DFT results

Formula & Symmetry & Case & Method & Calculated bandgap [eV] & observed \\
\hline
Pb2BiSbSe5 & Cm & - & MS-B86bl & 0.53 & - \\
L10 PtPd & - & - & DFT-PBEsol & 0.00 & - \\
SnC & P3m1 & - & PBEsol0 & 2.29 & - \\
TaSi₄C₃Ge₂ & Cm & - & DFT (r2SCAN) & 0.00 & - \\
K7TaO6 & R3 & - & OFR2 & 2.15 & - \\
Ta2Si3C4Ge & I-4m2 & -4.5% biaxial strain in the (110) plane, other dimensions held & DFT (r2SCAN) & 0.00 & - \\
SrCaPI & R3m & - & hybrid DFT (HSE06) & 2.42 & - \\
K₂TeCl₄I₂ & I4/mmm & under an applied pressure of 4.5 GPa & hybrid DFT (HSE06) & 1.83 & - \\
K4GaBr5 & I4 & - & MN12-SX & 4.15 & - \\
Ba₂SrMn₂O₈ & R-3m & - & TASK & 1.49 & - \\
Cs₂CaMgAs₂ & P-4m2 & - & r2SCAN0 & 2.76 & - \\
NbRh & P4/mmm & strained +2.4% in shear between [100] and [001] & DFT (r2SCAN) & 0.00 & unstrained NbRh (L1_0, P4/mmm): band gap = 0 eV (a metal, no gap) \\